Calculated properties

Compound, System, Theory, Remark, Relative enthalpy at 298 K (vs. separated reactants) [kJ/mol]
reactant complex of the gas-phase abstraction Co(acac)2 + CH3 → Co(CH3C(O)CHC(CH2)O)(acac) + CH4, quintet; acac: acetylacetonate, PBE0-D3(BJ)//ωB97X-D3(BJ), not checked against measurements, -5.6
product complex (PC) for the ligand exchange Ga(CH3)2F(g) + Al(CH3)3(g) → Ga(CH3)3(g) + Al(CH3)2F(g), multiplicity = 1, ωB97M-V//ωB97X-D3(BJ), not checked against measurements, -147.7
product complex of the gas-phase ligand exchange Ir(hfac)(CO)2 + SiH2Cl2 → IrCl(CO)2 + SiH2ClOC(CF3)(CHC(CF3)(O)), singlet; hfac: hexafluoroacetylacetonate, PW6B95-D3(BJ)//ωB97X-D3(BJ), not checked against measurements, 8.4
RuOF4···HCOOH precursor complex on the gas-phase protolysis pathway to RuO(HCOO)F3 + HF, multiplicity = 1, ωB97M-V//ωB97X-D3(BJ), not checked against measurements, -57.9
encounter complex for gas-phase conversion of ZrH2F2 and AlH3 into ZrH3F and AlH2F by ligand exchange, multiplicity = 1, ωB97M-V//ωB97X-D3(BJ), not checked against measurements, -156.3
Nb(NH2)F4···NH3 precursor complex on the gas-phase protolysis pathway to Nb(NH2)2F3 + HF, multiplicity = 1, PW6B95-D3(BJ)//ωB97X-D3(BJ), not checked against measurements, -82.9
prereactive complex in the gas-phase abstraction reaction of Al(CH3)3 with NH2 forming Al(CH2)(CH3)2 and NH3, total electron spin 1/2, r2SCAN-D4//ωB97X-D3(BJ), not checked against measurements, -140.5
intermediate of the proton-transfer (protolysis) reaction PtHF5 + H2 → PtH2F4 + HF in the gas phase, "triplet, whose only reacting bonds are the old Pt-F and the new H-F", PBE0-D3(BJ)//ωB97X-D3(BJ), "not checked against measurements; a species has a lower, rearranged form; strong spin-orbit coupling is left out", -127.2
product complex (PC) for the ligand exchange NbCl5(g) + Ga(CH3)3(g) → Nb(CH3)Cl4(g) + Ga(CH3)2Cl(g), multiplicity = 1, PBE0-D3(BJ)//ωB97X-D3(BJ), not checked against measurements, -87.8
reactant complex of the gas-phase abstraction Rh(EtCp)(chd) + OH → Rh(cyclo[C(CHCH3)CHCHCHCH])(chd) + H2O, "doublet; chd: 1,3-cyclohexadiene", PW6B95-D3(BJ)//ωB97X-D3(BJ), not checked against measurements, -144.4
reactant complex of the gas-phase abstraction Nb((CH3)3CN)(N(CH3)2)3 + OH → Nb(CH3C(CH2)(CH3)N)(N(CH3)2)3 + H2O, total electron spin 1/2, PBE0-D3(BJ)//ωB97X-D3(BJ), not checked against measurements, -200.8
ligand-exchange intermediate for CuI(g) + Al(C2H5)3(g) → Cu(C2H5)(g) + Al(C2H5)2I(g), "on the singlet surface, new bonds made with the old ones still present", PBE0-D3(BJ)//ωB97X-D3(BJ), not checked against measurements, -146.0
product complex of the gas-phase abstraction Mo(PhMe)2 + OH → Mo(cyclo[C(CH2)CHCHCHCHCH])(PhMe) + H2O, total electron spin 1/2, ωB97M-V//ωB97X-D3(BJ), not checked against measurements, -156.7
reactant complex of the gas-phase abstraction MoH2(EtCp)2 + OH → MoH2(cyclo[C(CHCH3)CHCHCHCH])(EtCp) + H2O, total electron spin 1/2, PBE0-D3(BJ)//ωB97X-D3(BJ), not checked against measurements, -132.3
product complex of the gas-phase abstraction Al(N(CH3)2)3 + O → Al(CH3NCH2)(N(CH3)2)2 + OH, spin multiplicity 3, ωB97M-V//ωB97X-D3(BJ), not checked against measurements, -339.4
the reactant complex of the gas-phase abstraction Cu(Me-amd) + OH → Cu(CH3NC(CH2)NCH3) + H2O, "doublet; Me-amd: N,N'-dimethylacetamidinate", PW6B95-D3(BJ)//ωB97X-D3(BJ), not checked against measurements, -284.6
pre-reaction complex of the gas-phase oxidative addition Pt(CH3)2 + H2S → PtH(CH3)2(SH), multiplicity = 1, PW6B95-D3(BJ)//ωB97X-D3(BJ), not checked against measurements, -73.2
the reactant complex of the gas-phase ligand exchange SiH2F2 + AlH3 → SiH3F + AlH2F, singlet, PBE0-D3(BJ)//ωB97X-D3(BJ), not checked against measurements, -39.6
encounter complex for gas-phase conversion of SnCl2 and SiH2Cl2 into SnHCl and SiHCl3 by ligand exchange, multiplicity = 1, r2SCAN-D4//ωB97X-D3(BJ), not checked against measurements, -25.9
encounter complex for gas-phase conversion of TaI5 and SiH(CH3)3 into TaHI4 and SiI(CH3)3 by ligand exchange, multiplicity = 1, ωB97M-V//ωB97X-D3(BJ), not checked against measurements, -53.2
an intermediate of the gas-phase ligand exchange WHF5 + AlH3 → WH2F4 + AlH2F, "singlet, with both the old and the new bonds", ωB97M-V//ωB97X-D3(BJ), not checked against measurements, -171.8
the reactant complex of the gas-phase protolysis In(CH3)3 + CH3CH(CH3)OH → In(CH3CH(CH3)O)(CH3)2 + CH4, singlet, r2SCAN-D4//ωB97X-D3(BJ), not checked against measurements, -52.8
the product complex of the gas-phase ligand exchange MoF5 + SiH(CH3)3 → MoHF4 + SiF(CH3)3, doublet, PW6B95-D3(BJ)//ωB97X-D3(BJ), not checked against measurements, -98.1
reactant complex of the gas-phase reaction MoO2(acac)2 + SiH(NH2)3 → MoH(O)(OSi(NH2)3)(acac)2, singlet; second reactant: a molecular model of a hydride on nitride; surface modeled: silicon nitride; acac: acetylacetonate, PBE0-D3(BJ)//ωB97X-D3(BJ), not checked against measurements, -31.2